AlH(CH<sub>3</sub>)<sub>2</sub>/NiAl(110) (Al/Ni termination, Cp precoverage 3.7 nm⁻²) (simulation cell of 1.64 nm² in the surface plane) was studied in r2SCAN+rVV10//rev-vdW-DF2 (remark: the same calculation in rev-vdW-DF2 missed its lab check on clean surfaces; the layer rearranges into a higher form than its reference, and a lower one may exist; the clean surface's cell may differ in width), where its change in E<sub>ads</sub> with respect to the pristine surface (positive = less strongly bound) equals 0.59 eV.
MoO<sub>2</sub>(acac)2 on Zn-precovered Mo(110) (14.3 Zn per nm²) (1.75 nm² cell, acac: acetylacetonate) was studied in RPBE//rev-vdW-DF2 (remark: the same calculation in rev-vdW-DF2 missed its lab check on clean surfaces; an adsorbed state may be short-lived; it binds differently on the clean surface), where its change in E<sub>ads</sub> with respect to the pristine surface (positive = less strongly bound) equals 2.90 eV.
Within optB88-vdW//rev-vdW-DF2, HCOOH(ads) on Rh(211) with an initial EtCp coverage of 1.7 per nm² (simulation cell of 1.78 nm² in the surface plane) (remark: the same calculation in rev-vdW-DF2 missed its lab check on clean surfaces; the clean surface's cell may differ in width) is found to have a change in E<sub>ads</sub> with respect to the pristine surface (positive = less strongly bound) of -0.03 eV.
Within r2SCAN+rVV10//rev-vdW-DF2, HCOOH adsorbed on the (0001) surface of Ru precovered with 1.3 chd per nm² (1.59 nm² cell, chd: 1,3-cyclohexadiene) (remark: the same calculation in rev-vdW-DF2 missed its lab check on clean surfaces; the search may have missed a lower arrangement of the layer; the clean surface's cell may differ in width) is found to have a change in E<sub>ads</sub> with respect to the pristine surface (positive = less strongly bound) of 0.07 eV.
SiH<sub>3</sub>CH<sub>3</sub> adsorbate on delta-Ni<sub>2</sub>Si(100) indexed with b < a < c, Ni termination, precovered with Cl at 5.7 nm⁻² (simulation cell of 1.05 nm² in the surface plane) was studied in r2SCAN+rVV10//rev-vdW-DF2 (remark: the same calculation in rev-vdW-DF2 missed its lab check on clean surfaces; it may split as it lands), where its change in E<sub>ads</sub> with respect to the pristine surface (positive = less strongly bound) equals 0.31 eV.
SiH<sub>2</sub>I<sub>2</sub> adsorbed on Co/Si-terminated CoSi(100) precovered with 1.9 (EtCp) per nm² (simulation cell of 1.56 nm² in the surface plane) was studied in optB88-vdW//rev-vdW-DF2 (remark: the same calculation in rev-vdW-DF2 missed its lab check on clean surfaces; it may split as it lands; an adsorbate has partly split; an adsorbed state may be short-lived; the clean surface's cell may differ in width), where its change in E<sub>ads</sub> with respect to the pristine surface (positive = less strongly bound) equals 0.03 eV.
Within rev-vdW-DF2, SiHCl3 adsorbed on Si-terminated MnP-type RhSi(011) (axes b < a < c) precovered with 3.8 PF3 per nm² (simulation cell of 1.58 nm² in the surface plane) (remark: this method missed its lab check on clean surfaces; it binds differently on the clean surface) is found to have a change in E<sub>ads</sub> with respect to the pristine surface (positive = less strongly bound) of 0.10 eV.
MoF<sub>5</sub>(ads) on Si-terminated t-MoSi<sub>2</sub>(112) (Cl precoverage = 6.5 nm⁻²) (simulation cell of 1.24 nm² in the surface plane) was studied in rev-vdW-DF2 (remark: this method missed its lab check on clean surfaces; the surface itself rearranges; the layer rearranges into a higher form than its reference, and a lower one may exist; may include a further rebuilding of the surface; it binds differently on the clean surface), where its change in E<sub>ads</sub> with respect to the pristine surface (positive = less strongly bound) equals 1.55 eV.
Within rev-vdW-DF2, Ti(N(CH3)2)4 adsorbed on Si-terminated C54-TiSi2(111) precovered with 5.5 I per nm² (1.82 nm² cell) (remark: this method missed its lab check on clean surfaces; the clean surface was searched harder than the layer; it binds differently on the clean surface) is found to have a change in E<sub>ads</sub> with respect to the pristine surface (positive = less strongly bound) of 1.13 eV.
CH3C(CH2)CH3 adsorbed on Al-terminated θ-CuAl2(001) precovered with 2.7 (Cp) per nm² (simulation cell of 1.83 nm² in the surface plane) was studied in RPBE//rev-vdW-DF2 (remark: the same calculation in rev-vdW-DF2 missed its lab check on clean surfaces; the clean surface's cell may differ in width; it binds differently on the clean surface), where its change in E<sub>ads</sub> with respect to the pristine surface (positive = less strongly bound) equals 0.45 eV.